Simulation summary

Cu$_2$MnGeSe$_4$ [Pmn2$_1$], (010) face, top layer 2 Se, then 2 Cu
functional: r²SCAN
tensile surface stress averaged over directions: 0.2 N/m